First-principles data

Compound; Space group; Method; ρ [g/cm^3]; Energy above the convex hull of competing phases [meV/atom]; E_coh per atom [eV atom⁻¹]; Fermi-level density of states [per eV per atom]
C15 TaV₂; Fd3̄m, #227; r²SCAN; 10.50; 15; 5.89; 1.72